Computed values

monoclinic ZrO2, C_O–Ge_Zr pair
functional: hybrid DFT (HSE06)
remark: the host may rearrange around C_O–Ge_Zr(+6); C_O–Ge_Zr(+6) may not be converged; C_O(+6) may not be converged
binding energy (C_O^6+ + Ge_Zr^0 -> (C_O–Ge_Zr)^6+, isolated defects minus complex): 1.00 eV

monoclinic HfO2 (P21/c), Sc_Hf–H_i pair
functional: hybrid DFT (HSE06)
remark: the host may rearrange around Sc_Hf(+1)
binding energy (Fermi level at the host's own trapped hole's level, isolated defects minus complex): 0.11 eV

sapphire (Al2O3), C_O–Cu_i pair
functional: PBE0
remark: a level of C_O–Cu_i may be missing
binding energy (C_O^0 + Cu_i^+ -> (C_O–Cu_i)^+, isolated defects minus complex): 1.74 eV
binding energy (C_O^- + Cu_i^+ -> (C_O–Cu_i)^0, isolated defects minus complex): 1.92 eV
binding energy (C_O^2- + Cu_i^+ -> (C_O–Cu_i)^-, isolated defects minus complex): 2.32 eV

ordered Hf0.5Zr0.5O2 (Pc), Ti_Hf–Y_Zr pair, ordered alloy phase
functional: DFT (r2SCAN)
remark: the host may rearrange around Ti_Hf–Y_Zr(+1)
binding energy (Ti_Hf^+ + Y_Zr^0 -> (Ti_Hf–Y_Zr)^+, isolated defects minus complex): 0.20 eV

α-quartz SiO2 (P3221), Mg on Si's site next to Mg on Si's site
functional: PBE0
remark: Mg_Si–Mg_Si(-3) may not be converged; Mg_Si–Mg_Si can rearrange into a lower defect
binding energy (Mg_Si^2- + Mg_Si^- -> (Mg_Si–Mg_Si)^3-, isolated defects minus complex): -0.57 eV

4H-SiC (P63mc), Be on Si's site next to Cl on C's site
functional: hybrid DFT (HSE06)
binding energy (Be_Si^2- + Cl_C^3+ -> (Be_Si–Cl_C)^+, isolated defects minus complex): 4.51 eV
binding energy (Be_Si^2- + Cl_C^2+ -> (Be_Si–Cl_C)^0, isolated defects minus complex): 3.72 eV
binding energy (Be_Si^2- + Cl_C^+ -> (Be_Si–Cl_C)^-, isolated defects minus complex): 3.06 eV

monoclinic Ga2O3, Ca_Ga–Mg_Ga pair
functional: DFT (r2SCAN)
remark: the host may rearrange around Ca_Ga–Mg_Ga(+1)
binding energy (Ca_Ga^+ + Mg_Ga^0 -> (Ca_Ga–Mg_Ga)^+, isolated defects minus complex): 0.48 eV